Sc2ZrPt3 (space group #71); SOGGA11; density of states within about 0.2 eV of the Fermi level 0.520 states/eV per atom
Sn2Si7C (space group #160), +1.5% biaxial strain in the (0001) plane, other dimensions held; HSE06; density of states within about 0.2 eV of the Fermi level 0.035 states/eV per atom; energy relative to the unstrained cell 6.266 meV/atom; mean in-plane stress, positive in tension 3.177 GPa
TaAu (space group #129), +2.4% uniaxial strain along [100]; r2SCAN; density of states within about 0.2 eV of the Fermi level 0.690 states/eV per atom; mean Fermi velocity 5.509 10⁵ m/s; energy relative to the unstrained cell 6.085 meV/atom; uniaxial stress, positive in tension 3.555 GPa
Ga5N3Sb2 (space group R3m); PBEsol; density of states within about 0.2 eV of the Fermi level 0.272 states/eV per atom
WTiC2 (space group Amm2); r2SCAN; density of states within about 0.2 eV of the Fermi level 0.397 states/eV per atom
LuSi (space group #63); PBEsol; density of states within about 0.2 eV of the Fermi level 0.455 states/eV per atom; mean Fermi velocity 5.009 10⁵ m/s
Y2AsTe (space group R-3m); SCAN; density of states within about 0.2 eV of the Fermi level 0.368 states/eV per atom; mean Fermi velocity 6.248 10⁵ m/s
ScZrN (space group #187); r2SCAN+SOC; density of states within about 0.2 eV of the Fermi level 0.332 states/eV per atom
ZrTaSi (space group #139); TPSS; density of states within about 0.2 eV of the Fermi level 0.502 states/eV per atom
Zr2Co (space group #140); PBEsol; density of states within about 0.2 eV of the Fermi level 1.232 states/eV per atom
Pb5Si3 (space group #215); r2SCAN; density of states within about 0.2 eV of the Fermi level 0.133 states/eV per atom
CaY2InO (space group #123); HSE06; density of states within about 0.2 eV of the Fermi level 0.340 states/eV per atom; shear modulus (Hill average) 55.81 GPa; Young's modulus (Hill average) 134.3 GPa; elastic constant C11 150.1 GPa; elastic constant C12 47.79 GPa; elastic constant C13 39.90 GPa